DFT (r2SCAN) gives intermetallic V6IrAl in Pm-3 a DOS within ~0.2 eV of EF of 0.863 states/eV per atom.
AM05 predicts that intermetallic SrMg4Sc in F-43m (uniaxial strain ε = +2.4% along [110]) has a DOS within ~0.2 eV of EF of 0.899 states/eV per atom, an energy relative to the unstrained structure of 2.519 meV per atom and a uniaxial stress σ (positive in tension) of 1.221 GPa.
LDA (VWN) gives ditantalum silicide (Ta2Si) in I4/mcm (ε = +2.4% along [100], all other strain components zero) a DOS within ~0.2 eV of EF of 0.577 states/eV per atom.
BEEF-vdW predicts that manganese gallium germanide (MnGaGe) in P4/nmm (uniaxial strain ε = -1.6% along [100]) has a DOS within ~0.2 eV of EF of 0.491 states/eV per atom, an electron spin polarization in an energy window around EF of 22.33 % and a maximum spin magnetic moment on a single atom of 2.299 μB. Measurements on unstrained MnGaGe (Cu2Sb type, P4/nmm) find an ordered moment of 1.66 μB (for Mn, M(I) site).
hybrid DFT (HSE06) predicts that intermetallic WCo2 in Fd-3m has a DOS within ~0.2 eV of EF of 0.323 states/eV per atom, an electron spin polarization in an energy window around EF of 14.75 % and a maximum spin magnetic moment on a single atom of 2.119 μB.
DFT (r2SCAN) predicts that intermetallic Pt5Pb in Cmmm has a DOS within ~0.2 eV of EF of 0.864 states/eV per atom.
r²SCAN+SOC predicts that aluminum hafnium nitride (AlHf4N4) in I4/m (at 16 GPa) has a DOS within ~0.2 eV of EF of 0.378 states/eV per atom.
DFT (LDA) predicts that intermetallic NiAl2 in Cmmm has a DOS within ~0.2 eV of EF of 0.417 states/eV per atom.
rVV10 predicts that copper molybdenum bromide (Cu2MoBr6) in R-3 (biaxial ε∥ = +2.4%, (0001) plane) has a DOS within ~0.2 eV of EF of 0.564 states/eV per atom, an electron spin polarization in an energy window around EF of 97.73 %, a maximum spin magnetic moment on a single atom of 1.803 μB, an energy relative to the unstrained structure of 5.466 meV per atom and an avg. in-plane stress (+ = tension) of 1.274 GPa.
vdW-DF-cx predicts that LuHI in R-3m (remark: doubtful: the average over energy may be far from the value at the Fermi level itself, and can even change the other way) has a DOS within ~0.2 eV of EF of 0.192 states/eV per atom.
DFT (r2SCAN) predicts that La6LuScO2 in Fm-3m has a DOS within ~0.2 eV of EF of 0.786 states/eV per atom.
hybrid DFT (HSE06) gives CaLa2Zn in P4/mmm (+0.8% biaxial strain in the (100) plane) a DOS within ~0.2 eV of EF of 0.673 states/eV per atom, an average electron speed at the Fermi level of 3.108 10⁵ m/s, an energy relative to the unstrained structure of 0.787 meV per atom and an avg. in-plane stress (+ = tension) of 0.390 GPa.
DFT (LDA) predicts that TiWC2 in R3m has a DOS within ~0.2 eV of EF of 0.068 states/eV per atom.
hybrid DFT (HSE06) gives Ni2AuGa in P4/mmm (-2.4% biaxial strain in the (001) plane) a DOS within ~0.2 eV of EF of 0.211 states/eV per atom, an average electron speed at the Fermi level of 3.689 10⁵ m/s, an energy relative to the unstrained structure of 10.44 meV per atom and an avg. in-plane stress (+ = tension) of -5.554 GPa.
DFT (PBEsol) gives strontium silver silicide (SrAgSi) in I-4m2 a DOS within ~0.2 eV of EF of 0.600 states/eV per atom, a Voigt–Reuss–Hill shear modulus of 23.82 GPa, a Young's modulus E in the Hill approximation of 62.63 GPa, an elastic stiffness constant C11 of 82.94 GPa, an elastic stiffness constant C12 of 31.47 GPa and an elastic stiffness constant C13 of 46.30 GPa.
DFT (r2SCAN) predicts that magnesium scandium platinum boride (Mg2Sc2Pt4B) in I4/mmm has a DOS within ~0.2 eV of EF of 0.419 states/eV per atom.
DFT (r2SCAN) predicts that intermetallic HfZrZn in P6_3/mmc (cell parameters taken from HfZrAl) has a DOS within ~0.2 eV of EF of 1.228 states/eV per atom, a Drude plasma energy ħω_p averaged over directions of 3.793 eV, an intraband plasma frequency ωp (E ∥ ab) of 3.317 eV, an intraband plasma frequency ωp (E ∥ c) of 4.599 eV, a ρ0λ averaged over transport directions of 11.12 10⁻¹⁶ Ω m² and a basal-plane resistivity scaling figure of merit (ρ0λ) of 13.97 10⁻¹⁶ Ω m².
OFR2 predicts that PtAl3 in P21/m has a DOS within ~0.2 eV of EF of 0.313 states/eV per atom.
hybrid DFT (HSE06) gives BaMgAl in I4/mmm (-2% uniaxial strain along [110]) a DOS within ~0.2 eV of EF of 0.552 states/eV per atom, an energy relative to the unstrained structure of 1.676 meV per atom and a uniaxial stress σ (positive in tension) of -0.914 GPa.
hybrid DFT (HSE06) gives WC-type zirconium monotelluride a DOS within ~0.2 eV of EF of 0.093 states/eV per atom.
r²SCAN+SOC predicts that intermetallic Zr8AlGa in P4/m has a DOS within ~0.2 eV of EF of 1.178 states/eV per atom.
vdW-DF2 predicts that chromium iridium sulfide (CrIrS) in Cmcm has a DOS within ~0.2 eV of EF of 0.599 states/eV per atom.
rVV10 predicts that ZrPt2SSe5 in P3m1 (uniaxial strain ε = +1.5% along [0001]) has a DOS within ~0.2 eV of EF of 0.131 states/eV per atom, an energy relative to the unstrained structure of 0.533 meV per atom and a uniaxial stress σ (positive in tension) of 0.502 GPa.
mBEEF predicts that zirconium vanadium nitride (Zr2VN) in Immm has a DOS within ~0.2 eV of EF of 0.904 states/eV per atom and an average electron speed at the Fermi level of 2.339 10⁵ m/s.